First-principles data

We ran r2SCAN ΔSCF on r2SCAN+rVV10 geometries on a surface O atom (bonded to H and Hf, and to Ti of the adsorbate; donating an H bond to O; 0.1 Å below the adsorbate-free surface's top heavy atom) beside the adsorbed product of the step O-H* + Ti(OiPr)4 → O-Ti(OiPr)3* + iPrOH on hydroxylated m-HfO2(-111) termination (per nm²: 2.3 terminal OH, 2.3 μ-OH, 2.3 H2O) (adsorbed at a surface density of 0.76 × 10¹⁴ per cm²) (remark: its lab check passed, but had no case like this; the product may have lower forms) and found that its O 1s core-level binding energy (CLBE, from the surface's pre-adsorption vacuum level, aligned to one measured peak) is 535.78 eV, its binding energy offset of the oxygen 1s photoemission peak from the substrate's own peak is 1.04 eV, its O 1s initial-state shift vs. the substrate line is 0.43 eV and its screening component of the substrate-referenced oxygen 1s binding-energy shift is 0.61 eV.
When a surface O atom (bonded to Ti, and to Ti of the adsorbate; accepting an H bond from O; level with the adsorbate-free surface's top heavy atom; one of 2 alike) beside the adsorbed product of the step O-H* + O-Ti(C5Me5)(OMe)2* → (O)2Ti(C5Me5)(OMe)* + MeOH (earlier: Ti(C5Me5)(OMe)3 binds at O-H and loses OMe as MeOH) on anatase TiO2(001) hydroxylated to 4.7 terminal OH groups/nm² (adsorbed at a surface density of 0.78 × 10¹⁴ per cm²) is calculated with PBEsol ΔSCF on r2SCAN+rVV10 geometries (remark: its lab check passed, but had no case like this; the real surface's full reconstruction is left out; the product may have lower forms), the O 1s core-level binding energy (CLBE, from the surface's pre-adsorption vacuum level, aligned to one measured peak) is 535.77 eV and the binding energy offset of the oxygen 1s photoemission peak from the substrate's own peak is 0.08 eV.
We ran PBEsol ΔSCF on r2SCAN+rVV10 geometries on an O atom (bonded to C; 2.9 Å above the adsorbate-free surface's top heavy atom; one of 2 alike) of intact adsorbed W(CO)6 on clean monoclinic ZrO2(-111) surface (adsorbed at a surface density of 0.75 × 10¹⁴ per cm²) (remark: its lab check passed, but had no case like this) and found that its O 1s core-level binding energy (CLBE, from the surface's pre-adsorption vacuum level, aligned to one measured peak) is 538.08 eV and its binding energy offset of the oxygen 1s photoemission peak from the substrate's own peak is 2.74 eV.
When a surface O atom (bonded to Si, and to Co of the adsorbate; 0.3 Å below the adsorbate-free surface's top heavy atom) beside the adsorbed product of the step O-Co(C5H5)* + H2S → O-Co(SH)* + CpH (earlier: CoCp2 binds at O-H and loses Cp as CpH) on (101) face of alpha-cristobalite SiO2 carrying 4.9 hydroxyls per square nanometre as single silanols (adsorbed at a surface density of 0.61 × 10¹⁴ per cm²) is calculated with HSE06 ΔSCF on r2SCAN+rVV10 geometries (remark: its lab check passed, but had no case like this; the product may have lower forms), the O 1s core-level binding energy (CLBE, from the surface's pre-adsorption vacuum level, aligned to one measured peak) is 536.08 eV and the binding energy offset of the oxygen 1s photoemission peak from the substrate's own peak is -1.87 eV.
We ran r2SCAN ΔSCF on an O atom (bonded to 1 Ta at 1.86 Å and 1 Al at 1.91 Å with an angle of 109°; bonded to the added Ta; 4.1 Å into the amorphous Al2O3 from the electrode's outer plane) at Ta on Al's site (2.4 Å into the amorphous Al2O3 from the electrode's outer plane) in a stack of TaN(001)/a-Al2O3/TaN(001) MIM structure with 4.8 added oxygen atoms per nm² (remark: atoms' shifts narrowly missed their lab check; one small model of the interface; the stack has a lower, rebuilt form; the oxide's binding energies are probably too high) and found that its O 1s CEBE (zero at EF, scale calibrated to one measured line) is 531.00 eV.
We ran HSE06 ΔSCF on r2SCAN+rVV10 geometries on a surface O atom (bonded to 2 Ga, and to Hf of the adsorbate; 0.1 Å below the adsorbate-free surface's top heavy atom; one of 2 alike) beside intact adsorbed HfCp(NMe2)3 on bare β-Ga2O3 (010) surface (adsorbed at a surface density of 0.73 × 10¹⁴ per cm²) (remark: its lab check passed, but had no case like this; the surface is metastable, as it has a lower form; partly dissociated, with a bond stretched by over 18%; a bond of the surface opens) and found that its O 1s core-level binding energy (CLBE, from the surface's pre-adsorption vacuum level, aligned to one measured peak) is 536.41 eV and its binding energy offset of the oxygen 1s photoemission peak from the substrate's own peak is 0.11 eV.
We ran HSE06 ΔSCF on r2SCAN+rVV10 geometries on a surface O atom (bonded to H and 2 Al; donating an H bond to O; 2.5 Å below the adsorbate-free surface's top heavy atom) beside the adsorbed product of the step O-H* + Si2Cl6 → O-Si(SiCl3)Cl2* + HCl (SiCl3 = trichlorosilyl) on amorphous Al2O3 with 7.2 OH per nm² (coverage 0.90 per nm²) (remark: its lab check passed, but had no case like this; one small patch, and a learned potential made the glass; the surface is metastable, as it has a lower form; the product may have lower forms) and found that its O 1s core-level binding energy (CLBE, from the surface's pre-adsorption vacuum level, aligned to one measured peak) is 537.64 eV and its binding energy offset of the oxygen 1s photoemission peak from the substrate's own peak is 1.65 eV.
We ran r2SCAN ΔSCF on r2SCAN+rVV10 geometries on an O atom (in C6O5W; bonded to C; one of 5 alike) of reacted W(CO)6 (split into C6O5W (on Al) and O (on Al)) on clean Al(111) surface (adsorbed at a surface density of 0.91 × 10¹⁴ per cm²) (remark: its lab check passed, but had no case like this; other products may be lower) and found that its binding energy of the O 1s photoemission line (zero at the Fermi level, calibrated using one measured line) is 532.74 eV.